We ran DFT (r2SCAN) on TiNb2V2N5 in P3m1, #156 and found that its formation energy is -1.34 eV/atom.